[r2SCAN+rVV10//rev-vdW-DF2] the reaction Si2Cl6* → SiCl2SiCl3* + Cl* on Ni-terminated δ-Ni2Si(100) (axes b < a < c) (remark: not checked against measurements; a pose with a barely broken bond is lower): reaction energy relative to isolated adsorbed species, without coadsorbate interactions = -1.72 eV
[optB88-vdW//rev-vdW-DF2] the reaction WO2Br* → WOBr* + O* on W(110) (remark: this method puts whole depositions too far uphill): reaction energy relative to isolated adsorbed species, without coadsorbate interactions = -0.92 eV
[RPBE//rev-vdW-DF2] cyclo[CCHCHCHCHCH]_ads → cyclo[CCCHCHCHCH]_ads + H_ads at the rhodium (111) surface (remark: not checked against measurements): reaction energy relative to isolated adsorbed species, without coadsorbate interactions = -0.12 eV
[r2SCAN+rVV10//rev-vdW-DF2] reaction Mo(CH3NCH2)(N(CH3)2)3* → Mo(N(CH3)2)3* + CH3NCH2* on Mo(110) (remark: this method puts whole depositions too far uphill): reaction energy relative to isolated adsorbed species, without coadsorbate interactions = -1.18 eV
[RPBE//rev-vdW-DF2] CHNH2* → CNH2* + H* on the Sc/Si-terminated ScSi(010) surface (lattice constants c < a < b) (remark: not checked against measurements; the program warned about an electronic state): reaction energy relative to isolated adsorbed species, without coadsorbate interactions = 0.04 eV
[optB88-vdW//rev-vdW-DF2] the reaction chain-C6* → CCCC* + C2* on Si-terminated NbSi2(10-12), chain-C6: a chain of bare carbon atoms (remark: not checked against measurements): reaction energy relative to isolated adsorbed species, without coadsorbate interactions = 0.01 eV
[r2SCAN+rVV10] clean TiN(100), reaction Ru(chd)(CO)3 → RuC9H8O3* (in which its C bonds to the surface's N; Ru(chd)(CO)3 = tricarbonyl(1,3-cyclohexadiene)ruthenium), 1.16 nm² cell (remark: not checked against measurements): reaction energy from the separated reactants to the adsorbed products = -1.43 eV
[r2SCAN on r2SCAN+rVV10 geometries] GeO2 in the amorphous state, reaction Ge-O + H2O → Ge-OH + H-O of one molecule with one Ge-O bond, at one 1.76 Å bond picked as typical, with the attacked Ge bonded to 4 O, and the leaving O to 2 Ge at an angle of 126° to the bond (remark: the same calculation in r2SCAN+rVV10 missed its lab check on reaction energies; a learned potential made the glass; other bonds change too): reaction energy relative to the gas-phase molecule and the pristine glass (negative = exothermic) = 0.12 eV
[HSE06-D3(BJ)//r2SCAN+rVV10] Si(100)-(2×1), with one Cl on each dimer atom, etch step (*Si)SiCl3 + Cl(g) → *Si• + SiCl4(g) (Cl• breaking the last Si-Si back bond; once the site has reacted with 2 Cl2), 1.18 nm² cell (remark: not checked against measurements; includes the strain of a crowded layer; its electronic state is in doubt; without the halogen atom's spin-orbit coupling): ΔE_rxn (separated reactants → adsorbed products, before desorption) = -4.61 eV
[optB88-vdW//rev-vdW-DF2] reaction cyclo[CH(SiCl3)CHCHCHCH]* → cyclo[CH(SiCl2)CHCHCHCH]* + Cl* on Si-terminated hexagonal MoSi2(10-11) (remark: not checked against measurements): reaction energy relative to isolated adsorbed species, without coadsorbate interactions = -0.91 eV
[rev-vdW-DF2] the reaction cyclo[CH2CH2CH2CH2CH2CH2CH2CH]* → cyclo[CH2CH2CH2CH2CH2CH2CHCH]* + H* on Si-terminated PtSi(011) (axes b < a < c) (remark: not checked against measurements): reaction energy relative to isolated adsorbed species, without coadsorbate interactions = -0.20 eV
[rev-vdW-DF2 on r2SCAN+rVV10 geometries] Si44O66 model of amorphous SiOₓ with x = 1.5, reaction Si-Si + H2O → Si-OH + H-Si of one molecule with one Si-Si bond, at one 2.42 Å bond picked for a low transition state and for a low product, with the attacked Si bonded to 2 O and 2 Si, and the leaving Si to 2 O and 2 Si at angles of 102°, 111° and 117° to the bond (remark: the same calculation in r2SCAN+rVV10 missed its lab check on reaction energies; the glass is a bond-switching model): reaction energy relative to the gas-phase molecule and the pristine glass (negative = exothermic) = -1.26 eV
[r2SCAN on r2SCAN+rVV10 geometries] hydrogenated amorphous silicon nitride (SiN:H) with 20% H (modelled as Si44N62H26), reaction Si-H + H2O → Si-OH + H2 of one molecule with one Si-H bond, at one 1.48 Å bond picked for a low transition state, with the attacked Si bonded to 1 H and 3 N, and the leaving H to 1 Si (remark: the same calculation in r2SCAN+rVV10 missed its lab check on reaction energies; the glass is a bond-switching model): energy of reaction (referenced to the free gas and pristine glass, with the byproduct desorbed to the gas phase, negative when favorable) = -1.13 eV
[optB88-vdW//rev-vdW-DF2] dissociation of adsorbed AlH2(acac) into adsorbed AlH2 and adsorbed acac on Al/Sc-terminated Al3Sc(111), acac: acetylacetonate (remark: this method puts whole depositions too far uphill): reaction energy relative to isolated adsorbed species, without coadsorbate interactions = -0.01 eV
[r2SCAN on r2SCAN+rVV10 geometries] amorphous hydrogenated silicon with 10 at.% hydrogen content (simulated as H12Si108), reaction Si-H + H2O → Si-OH + H2 of one molecule with one Si-H bond, at one 1.5 Å bond picked for a low transition state, with the attacked Si bonded to H at 1.50, Si at 2.32, Si at 2.37 and Si at 2.38 Å, and the leaving H to 1 Si (remark: the same calculation in r2SCAN+rVV10 missed its lab check on reaction energies; a learned potential made the glass; some cells of the glass have a lower form): energy of reaction (referenced to the free gas and pristine glass, with the byproduct desorbed to the gas phase, negative when favorable) = -0.57 eV
[r2SCAN+rVV10//rev-vdW-DF2] conversion of adsorbed CH3NC(CH3)O and adsorbed oxygen into adsorbed CH3NC(CH2)O and adsorbed OH on Ru(10-11) (remark: not checked against measurements): reaction energy relative to isolated adsorbed species, without coadsorbate interactions = 0.29 eV
[rev-vdW-DF2] the reaction CH2NH* → CH2* + NH* on Si-terminated NiSi2(111) (remark: not checked against measurements): reaction energy relative to isolated adsorbed species, without coadsorbate interactions = 0.48 eV
[RPBE//r2SCAN+rVV10] amorphous InGaZnO4 with 6.9 OH per nm², reaction O-GaMe2* + H2O → O-GaMe(OH)* + CH4 (co-reactant's ligand exchange; following O-H* + GaMe3 → O-GaMe2* + CH4; the grafted Ga is bonded to two O of the surface), 1.16 nm² cell (remark: not checked against measurements; one patch of a glass that a learned potential made; other bonds change too): net reaction energy including product desorption, from separated reactants to separated products = -0.50 eV, ΔE_rxn from the separated reactants to the adsorbed products, prior to desorption = -0.42 eV, energy cost of desorbing the gaseous product from the surface = -0.08 eV
[optB88-vdW//r2SCAN+rVV10] OH-terminated amorphous SiO2 (4.1 OH nm⁻²), reaction C2H5O* + H* → EtOH at a full inhibitor layer of ethanol (bound by EtOH + OH* → C2H5O* + H2O; 3.4 per nm²), 1.45 nm² cell (remark: r2SCAN+rVV10 missed its lab check on layers' densities and losses; one patch of a glass that a learned potential made; the slab has a lower form): energy change of reaction, with the gaseous product released from the surface = 2.22 eV
[RPBE//rev-vdW-DF2] cyclo[CH(O)CHCH2CHCHCH]_ads → cyclo[CCH(O)CHCH2CHCH]_ads + H_ads at the iridium (211) surface (remark: not checked against measurements): reaction energy relative to isolated adsorbed species, without coadsorbate interactions = 0.57 eV
[rev-vdW-DF2//r2SCAN+rVV10] native copper oxide modeled as Cu2O(100) with 5.6 bridging OH nm⁻², reaction C3H9OSi* + H* → C3H10OSi at a full inhibitor layer of (dimethylamino)trimethylsilane (bound by SiMe3(NMe2) + H* → SiC3H9* + C2H7N; 2.8 per nm²), 1.43 nm² cell (remark: r2SCAN+rVV10 missed its lab check on layers' densities and losses): reaction energy excluding product desorption = 1.84 eV, energy change of reaction, with the gaseous product released from the surface = 2.76 eV, reaction energy for desorption of the gaseous product = 0.91 eV
[RPBE//rev-vdW-DF2] Mo(NH)F3* decomposition to Mo(NH)F2* + F* over Mo/N-terminated β-Mo2N(001) (remark: this method puts whole depositions too far uphill): reaction energy relative to isolated adsorbed species, without coadsorbate interactions = 0.18 eV
[optB88-vdW//rev-vdW-DF2] reaction cyclo[CCCH2CCCHCHCH]* → CH2CCCHCHCHCC* on Al/Ir-terminated IrAl(110) (remark: not checked against measurements): reaction energy relative to isolated adsorbed species, without coadsorbate interactions = 0.14 eV
[r2SCAN+rVV10//rev-vdW-DF2] the reaction CH3C(N)NC(CH2)CH2O* → CH3C(N)NC(CH2)CHO* + H* on Cu(111) (remark: not checked against measurements): reaction energy relative to isolated adsorbed species, without coadsorbate interactions = 0.31 eV
[r2SCAN+rVV10//rev-vdW-DF2] the reaction CH3CH(CH3)NCHCHNC(CH2)CH3* → CH3CH(CH3)NCHCHNC(CH)CH3* + H* on Al/Co-terminated CoAl(110) (remark: not checked against measurements; the slab's lower magnetic state isn't used): reaction energy relative to isolated adsorbed species, without coadsorbate interactions = -0.28 eV
[r2SCAN+rVV10//rev-vdW-DF2] reaction ZrI4* + H* → ZrI3* + HI* on Si-terminated ZrSi2(021) (axes c < a < b) (remark: this method puts whole depositions too far uphill): reaction energy relative to isolated adsorbed species, without coadsorbate interactions = 1.27 eV
[r2SCAN+rVV10] amorphous Zr2Al2O7, reaction Al-O + HF → Al-F + H-O of one molecule with one Al-O bond, at one 1.74 Å bond picked for a low transition state, with the attacked Al bonded to 4 O, and the leaving O to 2 Al and 1 Zr at angles of 115° and 129° to the bond (remark: this method missed its lab check on reaction energies; a learned potential made the glass; other bonds change too; the search is unsure in glasses with a metal; the molecule splits at another bond first; the attacked bond doesn't fully break): reaction energy relative to the gas-phase molecule and the pristine glass (negative = exothermic) = -0.96 eV
[r2SCAN+rVV10//rev-vdW-DF2] elementary step *Al(CH3CH(CH2)CH3)3Cl → *Al(CH3CH(CH2)CH3)3 + *Cl over the Al-terminated Al3Ta (110) facet (remark: this method puts whole depositions too far uphill): reaction energy relative to isolated adsorbed species, without coadsorbate interactions = 0.09 eV
[rev-vdW-DF2] reaction Ti(N(CH3)2)2Cl2* → Ti(N(CH3)2)2Cl* + Cl* on Al-terminated γ-TiAl(110) (remark: this method puts whole depositions too far uphill): reaction energy relative to isolated adsorbed species, without coadsorbate interactions = 0.26 eV
[optB88-vdW//rev-vdW-DF2] Ti(CH3)2* → Ti(CH3)* + CH3* on TiSi2(021) (C49, Si-term., a < c < b) (remark: this method puts whole depositions too far uphill; a bond is so stretched that an adsorbate may be little more than its pieces): reaction energy relative to isolated adsorbed species, without coadsorbate interactions = -0.63 eV
[r2SCAN+rVV10//rev-vdW-DF2] CHOH* → CH* + OH* on Al/Ni-terminated NiAl(110) (remark: not checked against measurements): reaction energy relative to isolated adsorbed species, without coadsorbate interactions = -1.30 eV
[r2SCAN+rVV10] amorphous WO3 with 4.1 OH/nm² (model of the native oxide on W), reaction SiMe3(NMe2) → SiMe3* + NMe2* (SiMe3(NMe2) = (dimethylamino)trimethylsilane), 1.46 nm² cell (remark: not checked against measurements; one patch of a glass that a learned potential made): reaction energy to the adsorbed products relative to the separated reactants (annealed surface) = -1.22 eV